Computed values

We ran r²SCAN on Fe5Pt6Ge (Immm) and found that its volume is 14.1 Å³ per atom.
When Ir3InGa2 (P4/mmm) is calculated with r²SCAN, the theoretical band gap is 0.00 eV.
When a substitutional Rh impurity in Ge is calculated with the study of a defect (r²SCAN, against HSE06's band edges), the defect's formation energy in mid-gap, under the growth that favours it is 1.58 eV.
When Zr2Co2In (P4/mbm) is calculated with r²SCAN+rVV10, the theoretical band gap is 0.00 eV.
When Bi7V8WO32 (P1) is calculated with HSE, the theoretical band gap is 1.72 eV.
When CuPt-ordered GaAlAs2 is calculated with r²SCAN, the formation energy is -0.54 eV per atom.
We ran r²SCAN on Pd9Te4 (P21/c) and found that its shear modulus is 29 GPa and its Young's modulus is 80 GPa.
When the (231) surface of TiOsGe (Ima2) is calculated with r²SCAN, the surface energy is 1.92 J/m².
When Ca3WO6 (P21/c) is calculated with r²SCAN, the theoretical least direct gap is 3.86 eV.
When the Hg8Se7S(100) surface (F-43m) is calculated with r²SCAN, the surface energy is 0.15 J/m².
We ran HSE on a neutral S monovacancy in Ag2CuAsS4 (I-42m) and found that its energy of a vacancy of the most electronegative element is 0.52 eV and its change of the net moment by a vacancy is 0.00 μB.
We ran r²SCAN on Mn2Co4GaGe (R-3m) and found that its volume is 11.4 Å³ per atom.
When the (10-12) surface of YWN2 (P63/mmc) is calculated with r²SCAN (remark: perhaps lowered by a distortion), the surface energy is 0.86 J/m².
We ran r²SCAN on TiMn2B4 (Immm) and found that its largest atomic moment is 2.35 μB, its magnetisation is 0.90 T, its size of the spin polarisation at Fermi level is 2 % and its lead of parallel spins over the best other order is 24 meV per magnetic atom.
Measurements on BeO (P63mc) find a bulk modulus of 240 GPa. We ran r²SCAN on zincblende BeO and found that its bulk modulus is 225 GPa.
When Bi8Te3 (R-3m) is calculated with HSE, the theoretical band gap is 0.00 eV.
When the (150) surface of CaZn (Cmcm) is calculated with r²SCAN, the work function is 2.92 eV.
We ran r²SCAN+rVV10, without spin-orbit coupling, averaged at 300 K, over all directions on Sc2Ti2O7 (I-4) and found that its mean hole mass is 1.51 mₑ.
When a neutral O monovacancy in Sr14Nb6O29 (P1) (O-rich regime) is calculated with HSE, the formation energy is 5.25 eV.
When 8H-SiC (P63mc) (temperature: 300, carriers: holes, doping: 19) is calculated with r²SCAN, the longitudinal modulus, as AMSET was given it is 498 GPa.
We ran r²SCAN on AgHg2BS4 (I-42m) and found that its volume is 20.9 Å³ per atom.
When K2CdO2 (Pbcn) is calculated with HSE, the theoretical least direct gap is 2.78 eV.
When full-Heusler Co2CrAl is calculated with r²SCAN, the formation energy is -0.20 eV per atom.
When the gamma-TiCu(110) surface is calculated with r²SCAN, the surface energy is 2.01 J/m².
When the RuGa2(311) surface (Fddd) is calculated with r²SCAN, the work function is 4.63 eV.
When LiZnBO3 (Cc) is calculated with HSE, the theoretical least direct gap is 5.93 eV, the density is 3.65 g/cm³ and the energy above competing phases is 13 meV/atom.
We ran r²SCAN on Ti8GeO3(CO3)15 (P1) and found that its electronic permittivity by r2SCAN is 3.82.
When TiV2O4 (Fd-3m) (gap: own, wavelength: 589, thickness: 500) is calculated with r²SCAN+U with independent particles and r²SCAN+U's gap, at long wavelengths, the long-wave refractive index by independent particles is 2.67 and the long-wave birefringence by independent particles is 0.020.
We ran r²SCAN on the TaRuPd2(001) surface (P4/mmm) and found that its surface energy is 2.34 J/m².
We ran r²SCAN+rVV10 on Mg(ClO3)2·2H2O (P21/c) and found that its bulk modulus is 26 GPa.
When Mg2Cd2TeSe3 (C2) is calculated with the study of doping limits (r²SCAN+rVV10, against HSE06's band edges), the n-type doping limit below the conduction-band bottom is -0.28 eV and the p-type doping limit above the valence-band top is 0.16 eV.
We ran r²SCAN+rVV10 on Cs2AgTaTe4 (Fddd) and found that its density is 5.48 g/cm³, its energy above competing phases is -18 meV/atom and its cohesive energy is 3.66 eV/atom.